First-principles data

Ba2Zn4Sn3Ge (P-4m2, tetragonal)
functional: r2SCAN
Fermi-level density of states: 0.28 per eV per atom